Computed values

compound  case  method  remark  result
amorphous In-Ga-Zn-O (In:Ga:Zn = 1:3:2)  nearest metal to an H on metal at an O vacancy holding one H (charge +1)  LAK ΔSCF on r2SCAN geometries  not checked against measurements; a learned potential made the glass; without the cell's charged background, about 0.2 eV higher per unit of positive charge  average Zn 2p binding energy shift for 4 sites occupied by Zn, with respect to the Zn average in the defect-free film 0.33 eV; Zn 2p CLS (min. of 4 Zn sites, site BE minus average Zn BE in the defect-free film) 0.16 eV; highest Zn 2p core-level shift among 4 Zn sites, relative to the mean Zn 2p binding energy of the defect-free film 0.54 eV
amorphous Ga-Zn mixed oxide with a molar Ga-to-Zn ratio of 1:5  Zn atom (with a share of the trapped electrons; neighbours O at 1.94, 2.05 and 2.06 Å; nearest metal Zn at 2.52 Å; 2.62 Å from the defect) at interstitial H (charge -1; as a hydroxyl; nearest metals Ga at 2.2 Å, Ga at 2.5 Å, Zn at 2.6 Å, Zn at 2.6 Å and Zn at 2.9 Å)  r2SCAN ΔSCF  not checked against measurements; a learned potential made the glass; it may ionize in a larger cell; metals trap two of the electrons, and in HSE06 such forms are almost never as stable as charge +1; without the cell's charged background, about 0.2 eV higher per unit of positive charge  core-electron binding energy shift ΔCEBE of Zn 2p from the Zn mean in the defect-free film -0.14 eV